At the PET-OMat-S (machine-learned potential) level, Co4IrPtNi2Si8 in Cm shows a B_0 of 182 GPa.
According to DFT (r2SCAN), a film with its surfaces parallel to the (110) planes of AlRh (~8 Å thick, outermost Al replaced by Zr) has a DOS within ~0.2 eV of E_F of 0.574 states/eV per atom.